Computed values

crystal & symmetry & system & theory & remark & A_iso(⁶⁹Ga) [MHz] & axial hyperfine coupling constant b of ⁶⁹Ga (with A∥ = a + 2b) [MHz] \\
\hline
Ga1 N1 & - & Cu-on-Ga substitution (Cu_Ga), charge 0, spin 1, about Cs symmetry, nucleus: Ga with 4 N at 1.94 to 1.95 Å, 3.23 Å from the atom with the most spin, mean of 2 alike & DD-PBE0 on HSE06 geometries & the isotropic part lacks core polarization & -23.6 & -0.69 \\
β-Ga2O3 & - & N–vacancy defect pair (N_O–V_O), charge +2, spin 1/2, on the O site with 4 Ga at a mean 2.01 Å and the O site with 3 Ga at a mean 1.87 Å, about C1 symmetry, nucleus: Ga with 4 O at 1.83 to 1.87 Å, 3.33 Å from the atom with the most spin & DD-PBE0 on HSE06 geometries & the isotropic part lacks core polarization & -7.18 & 0.43 \\
InGaZnO4 & P2/m & Tc on the Ga site, Ga and Zn ordered in rows, charge +3, spin 1/2, about Cs symmetry, nucleus: Ga with 5 O at 1.84 to 2.09 Å, 3.44 Å from the atom with the most spin, mean of 2 alike & hybrid DFT (HSE06) & the isotropic part lacks core polarization & 6.02 & 0.57 \\